DFT results

Ti2V6Zr in #12, in the ZrTi2Nb6 lattice by DFT-r2SCAN → elastic Debye temperature 195.7 K
AgAuW16 in #12 by DFT-PBEsol → elastic Debye temperature 302.8 K
Ca2S6Sc3 in #12 by DFT-r2SCAN → elastic Debye temperature 474.8 K
ordered KInI0.5Br2.5 in #1 by DFT-HSE06 → elastic Debye temperature 113.4 K
CaGaIrSn in #36 by DFT-PBEsol → elastic Debye temperature 261.0 K
In2Ni2Sr in #12 by DFT-PBEsol → elastic Debye temperature 246.9 K
BaGe3S4 in #65 by DFT-PBEsol → elastic Debye temperature 321.5 K
Co3Zr in #221 by DFT-PBEsol → elastic Debye temperature 421.9 K
ordered In0.4Ga0.6As in #8 by PET-OMat-S (machine-learned potential) → elastic Debye temperature 272.4 K
LiNi5 in #155 by MACE-MPA-0 (machine-learned potential) → elastic Debye temperature 435.1 K
Cs2HgK2Sb2 in #166 by DFT (LDA) → elastic Debye temperature 102.8 K
AgCdLiSe4Si in #82 by DFT-PBEsol → elastic Debye temperature 204.0 K
CaFeLiO3 in #5 by PET-OMat-S (machine-learned potential) → elastic Debye temperature 569.3 K
GeTa2 in #139 by DFT-PBEsol → elastic Debye temperature 336.4 K
O7Si2Sr3 in #139 by SevenNet-0 (machine-learned potential) → elastic Debye temperature 593.6 K
AgPd2Sb in #123 by DFT-PBEsol → elastic Debye temperature 190.5 K
InKSe2 in #166 by DFT-HSE06 → elastic Debye temperature 230.9 K
ordered Ga0.4Al0.6As in #8 by PET-OMAD-S (machine-learned potential) → elastic Debye temperature 338.8 K
LiYbSe2 in R-3m by BEEF-vdW → elastic Debye temperature 246.4 K
Pb3CdSe4 in R-3m by DFT-PBEsol → elastic Debye temperature 190.7 K
Ge6VZr2 in #21 by DFT-r2SCAN → elastic Debye temperature 456.5 K
Cu2In3Sn2 in #12 by DFT-PBEsol → elastic Debye temperature 153.0 K
ZrCo2Al in Fm-3m, on the lattice of ZrCo2Ga by DFT-PBEsol → elastic Debye temperature 483.0 K
ZnPo in P63mc by GAM → elastic Debye temperature 154.1 K